DFT results

GFN1-xTB (tight binding) gives anatase TiO2 [#141] (+1.5% shear strain between [001] and [110]) (remark: doubtful) a directionally averaged hole effective mass (harmonic mean) of 1.212 m₀. Measurements on unstrained TiO2 (anatase, I41/amd) find a hole mass of 0.8 m_e.
r2SCAN+D3(BJ)-ATM+SOC predicts that BaMg2Si2O7 [C2/c] (+2% uniaxial strain along [100]) has a directionally averaged hole effective mass (harmonic mean) of 6.212 m₀, a strain energy of 1.240 meV/atom and a uniaxial stress (+ tensile, − compressive) of 1.470 GPa.